Al2AsSb [Cm] was studied in HSE06, where its calculated VBM–CBM gap equals 1.10 eV.

A neutral H interstitial (H_i) in ScSb3Se4Te2 [Cm] (30-atom supercell, referenced to the pure elements) was studied in LDA (remark: doubtful: it includes the strain energy of another functional's geometry), where its energy of formation equals 0.66 eV.

The neutral Ta vacancy (V_Ta) in TiTaNbC3 [I4mm] (30-atom supercell, referenced to the pure elements) was studied in r2SCAN, where its energy of formation equals 5.38 eV.

Within PBEsol, Li4TaBiNbVO12 [R3] is found to have a transverse wave speed cT in a polycrystalline solid of 3.251 km s⁻¹ and a Debye temperature derived from elastic moduli of 492.6 K.

Within HSE06@PBE, a (1 0 0) slab of theta-aluminum oxide (slab thickness = 17.0 Å) is found to have a calculated VBM–CBM gap of 6.29 eV. In experiments on bulk Al2O3 (θ, C2/m), the band gap is 7.4 eV.

Within r2SCAN, a P atom occupying a C lattice site (P_C) (next to 3 Hf and 1 Si) in HfSiC2 [R3m] (ε_biaxial = +2.25%, strain plane (0001) in the ordered-cell basis, P doping level 7.14%) is found to have a total spin magnetic moment of the cell of 1 μ_B and a maximum spin magnetic moment on a single atom of 0.051 μ_B.

Within rVV10, the neutral Mn vacancy (V_Mn) (site 2 of 2) in MnSb2Se4 [P-1] (28-atom supercell, referenced to the pure elements) (remark: not the ground state) is found to have an energy of formation of 0.56 eV.

An atomically thin sheet of tungsten disulfide [P6_3/mmc] (thickness 1 layer) was studied in PBE+D3(BJ), where its calculated minimum direct band gap equals 1.921 eV. Experiment gives bulk WS2 (P63/mmc) a smallest direct gap of 2.0 eV (300 K, A exciton transition energy, exciton binding not added).

Within PBE, Ge4SnSiN8 [I-4] is found to have a ΔH_mix relative to Ge2SiN4 (I-42d) and Ge2SnN4 (I-42d) of 46.55 meV atom⁻¹.

Within PBEsol, germania [P4_32_12] is found to have a highest zone-center phonon frequency of the computed cell of 909.2 1/cm.

Within revPBE, the (110) surface of PtNiAl2 [P4/mmm] (6.3 Å film) is found to have an electronic density of states near the Fermi level (within about 0.2 eV) of 0.470 states/eV per atom.

ThCr2Si2-type LaCo2P2 was studied in AM05, where its electronic density of states near the Fermi level (within about 0.4 eV) equals 0.864 states/eV per atom.

Na3Li3ZnGa2 [Cm] was studied in r2SCAN+D3(BJ), where its electronic density of states near the Fermi level (within about 0.4 eV) equals 0.374 states/eV per atom.

Within HSE06, an atomically thin sheet of Ge4Te3Se is found to have a calculated VBM–CBM gap of 1.33 eV.

A sheet of Sc2Sb2SeTe5 [Cm] (2 layers) was studied in PBEsol (remark: doubtful: the k-points may have missed a band edge, or a crossing of bands), where its E_vac − E_VBM equals 4.97 eV.

A (1 1 1) slab of PtAg3 [Pm-3m] (slab thickness = 4.6 Å) was studied in PBE (remark: doubtful), where its electronic density of states near the Fermi level (within about 0.2 eV) equals 0.360 states/eV per atom.

A (10-10) slab of wurtzite zinc telluride [P6_3mc] (slab thickness = 11.3 Å) was studied in PBE+D3, where its surface energy σ equals 0.41 J m-2. As measured, ZnTe (F-43m) has a surface energy of 0.56 J/m² ((110) face, fracture energy, fracture experiments).

Within r2SCAN, EuZn2As2 [P-3m1] (remark: doubtful) is found to have an electronic density of states near the Fermi level (within about 0.4 eV) of 0.375 states/eV per atom and a spin polarization near the Fermi level of 78.64 %.

Within PBEsol, the neutral Hf vacancy (V_Hf) in TaNb2HfC3 [R3m] (28-atom supercell, referenced to the pure elements) (remark: doubtful: it includes the strain energy of another functional's geometry) is found to have an energy of formation of 4.35 eV.

Within AM05, a (1 0 0) slab of AgAuPdSn [Pmn2_1] (slab thickness = 4.7 Å) is found to have an electronic density of states near the Fermi level (within about 0.2 eV) of 0.456 states/eV per atom.

The neutral C vacancy (V_C) (site 1 of 5) in Al4HfZrC5 [R3m] (33-atom supercell, referenced to the pure elements) was studied in PET-MAD-S 1.6 (machine-learned potential), where its energy of formation equals 1.19 eV.

In2AlP2As [Cm] was studied in PBE0@PBE, where its calculated minimum direct band gap equals 2.312 eV.

A neutral Mg vacancy (site 3 of 3) in Mg3CdF8 [Pmmm] (36-atom cell) was studied in PBE (remark: doubtful), where its total spin magnetic moment of the cell equals 2 μ_B.

The (11-20) surface of Zn3SSe2 [P3m1] (6.0 Å film) was studied in PBE, where its average nearest-neighbour interatomic distance equals 2.369 Å, its film thickness (nucleus to nucleus) equals 4.382 Å and its separation of the closest pair of atoms equals 2.281 Å.

Co3Sn2S2 [R-3m] was studied in SevenNet-l3i5 (machine-learned potential), where its heat of formation equals -0.38 eV/atom.

A Zr atom occupying a Ti lattice site (Zr_Ti) (next to 4 C and 2 N) in Ti4C3N [Pm-3m] (1 in every 16 substituted) was studied in LDA, where its electronic density of states near the Fermi level (within about 0.4 eV) equals 0.239 states/eV per atom.

Within PBEsol, a (100) film of VO2 (about 9 Å thick, with S for the outermost O) is found to have a calculated VBM–CBM gap of 0.00 eV.

Within PBE, an atomically thin sheet of lead selenide [Cmcm] (3 layers thick) is found to have a calculated minimum direct band gap of 0.963 eV. As measured, bulk PbSe (rocksalt, Fm-3m) has a smallest direct gap of 0.29 eV (300 K, direct).

Cu2IBr [P-4m2] was studied in PET-MAD-S 1.6 (machine-learned potential), where its V/N equals 24.9 A^3/atom.

The (010) surface of TiSiO4 [Cmmm] (12.7 Å film) was studied in PBE, where its calculated minimum direct band gap equals 1.152 eV.

Li2PtH4 [I4/mmm] was studied in SevenNet-0 (machine-learned potential) (remark: doubtful: it relaxed to a cell whose proportions differ from the given one's by over 8%), where its V/N equals 10.7 A^3/atom.

Within LDA, PdSn [Pnma] is found to have an electronic density of states near the Fermi level (within about 0.2 eV) of 0.244 states/eV per atom.